Calculated properties

gas-phase reaction GeMe(NH2)3 → Ge(NH2)3 + Me / ωB97M-V//PBE0-D3(BJ) / bond dissociation enthalpy at 298 K 324.8 kJ/mol / reaction Gibbs free energy at 298 K and 1 bar 278 kJ/mol / reaction Gibbs free energy at 500 K and 1 bar 246 kJ/mol / reaction Gibbs free energy at 700 K and 1 bar 213 kJ/mol
the gas-phase dissociative ionization e⁻ + SbO2F → SbO2⁺ + F + 2 e⁻ / r2SCAN-D4//ωB97X-D3(BJ) (remark: not checked against measurements; a ground state's spin is unsure) / thermochemical threshold E$_{th}$(0 K) 13.69 eV
otherwise H-covered Si0.5Ge0.5(001)-2×1, reaction Si2H6(g) → SiH3* + SiH3* (dissociative adsorption) at the two atoms of one dimer (bare Si and bare Si), 2.46 nm² cell / r2SCAN+rVV10 (remark: this method missed its lab check on barriers; one random arrangement of the alloy) / activation barrier relative to the adsorbed state 0.44 eV / relative energy of the transition state (zero = separated reactants) 0.00 eV / energy barrier of the reverse step 2.64 eV / overall activation energy, largest rise from any state to a later one 0.44 eV
bare RuAl(110), surface Ru atom (bonded to 6 Al and 4 Ru, and to Cl of the adsorbate; 0.2 Å above the adsorbate-free surface's top heavy atom; one of 4 alike) beside intact adsorbed HfCl4, coverage 1.00 per nm² / r2SCAN on r2SCAN+rVV10 geometries (remark: at best metastable, as a reacted form is lower) / initial-state Bader charge of Ru (no core hole) -1.49 e / Bader atomic charge q(Ru) in the core-hole final state, hole charge counted -1.35 e
α-cristobalite SiO$_2$(101) surface with 4.9 single silanol groups per nm², O atom (in C10H18HfNO; bonded to C and Hf; accepting an H bond from O) of the adsorbed product of the step O-Hf(C5H5)(NMe2)2* + iPrOH → O-Hf(C5H5)(NMe2)(OiPr)* + HNMe2 (earlier: HfCp(NMe2)3 binds at O-H and loses NMe2 as HNMe2), coverage 0.61 × 10¹⁴ cm⁻² / r2SCAN+rVV10 (remark: the product may have lower forms) / O–C bond length 1.43 Å / O–Hf bond length 1.95 Å / d(H···A) of the H-bond accepted from O 1.75 Å / vertical position with respect to the top non-H surface atom prior to adsorption 1.7 Å
Si(100)-2×1 saturated with one OH and one H per dimer (OH groups aligned on one side of the row), band of the Si-O stretch of OH bonded to Si (2 modes per cell) at the reacting site before the step O-H* + HfCl4 → O-HfCl3* + HCl, cell area 1.2 nm² / rev-vdW-DF2 (remark: not checked against measurements) / IR intensity per cell with the field normal to the surface 110 km/mol
nitrogen substituting for oxygen in amorphous gallium zinc oxide with Ga:Zn = 1:5, O site, originally CN = 4 with r(O–Zn) = 1.93, 1.95, 1.95, 2.02 Å / r2SCAN (remark: a learned potential made the glass; not checked against measurements, and a related check on crystals missed; a single hole may be bound too weakly; one site in one model; the holes would rather be in the valence band) / defect correlation energy U_eff 0.84 eV
gas-phase reaction Al(Me-amd)(CH3)2 → Al(CH3)3 + CH3NCNCH3, Me-amd: N,N'-dimethylacetamidinate / r2SCAN-D4//PBE0-D3(BJ) (remark: the same calculation in ωB97M-V missed its lab check on main-group barriers; the saddle lies below the separated products; a bond opens before this saddle, over an unknown barrier) / one-step enthalpy of activation, 298 K 231.6 kJ/mol
Al on Nb's site in amorphous NbN, mean over sites / RPBE on r2SCAN geometries (remark: not checked against measurements; a learned potential made the glass) / site-substitution energy against elemental bulk Al and Nb 0.93 eV
bare Mo(110), full inhibitor layer of methoxytrimethylsilane (bound by SiMe3(OMe) → SiC4H11O* + ½ H2), 1.54 nm² cell, 2.6 molecules per nm² / RPBE//r2SCAN+rVV10 (remark: r2SCAN+rVV10 missed its lab check on layers' densities and losses) / average ΔE of reaction per molecule 0.41 eV / ΔE for re-adding the most weakly bound molecule to the layer 0.74 eV
free pair of neutral antimony and platinum atoms, lowest potential curve found, separated-atom asymptote set to zero / scalar-relativistic ωB97M-V (remark: not checked against measurements) / interaction energy at a separation of 0.9 Å 506.6 eV / interaction energy at a separation of 1 Å 321.1 eV / interaction energy at a separation of 1.1 Å 206.3 eV
(100) crystal face of the δ form of ZnCl$_2$, reaction Zn* + 2 Cl* + 2 NMe3(g) → Zn vacancy + ZnCl2(NMe3)2(g) at a top Zn atom (originally bonded to 4 Cl), 1.82 nm² surface cell / r2SCAN+rVV10 (remark: not checked against measurements) / ΔE$_{rxn}$ per atom removed (overall reaction) 0.35 eV
otherwise H-saturated Ge(001)-2×1 with in-plane strain ε∥ = +1.5%, reaction Cl* + H* → HCl(g) (recombinative desorption; both atoms leave one Ge atom) with both atoms from the first of two neighbouring top atoms that aren't dimerised (GeH-Cl and GeH-H), 2.64 nm² surface cell / transition-state theory on r2SCAN+rVV10 (remark: this method missed its lab check on barriers) / lg(k/s⁻¹) at 300 °C -2.7 / lg(k/s⁻¹) at 400 °C -0.2 / lg(k/s⁻¹) at 500 °C 1.6
Al (aluminum) (Fm$\bar{3}$m, no. 225), free-standing 2.99 nm thick (111) film, thickness 13 ML, temperature 300 K, current direction [1$\bar{2}$1] / r2SCAN (remark: not checked against measurements) / ballistic conductance per unit width at E − E$_F$ = -0.2 eV 46.8 G₀/nm / ballistic conductance per unit width at E − E$_F$ = -0.1 eV 44.2 G₀/nm / ballistic conductance per unit width at E − E$_F$ = +0.1 eV 45.5 G₀/nm / ballistic conductance per unit width at E − E$_F$ = +0.2 eV 47.6 G₀/nm
wurtzite aluminum nitride, C atom occupying a N lattice site (CN), charge +2, spin 1/2, about Cs symmetry, nucleus: Al with 3 N at 1.85 to 1.88 Å and 1 C at 1.95 Å, 1.95 Å from the atom with the most spin / DD-PBE0 on HSE06 geometries (remark: this charge is never the stable one; the ground state is unsure; the isotropic part lacks core polarization) / ²⁷Al Fermi contact coupling A$_{iso}$ -21.0 MHz / ²⁷Al dipolar hyperfine coupling b (A$_∥$ = a$_{iso}$ + 2b) -0.37 MHz
Al(CH3)2 adsorbed on Al/Ir-terminated IrAl(110) / rev-vdW-DF2 (remark: this method missed its lab check) / formation energy with Al(s), CH$_4$(g) and H$_2$(g) as reference states -0.48 eV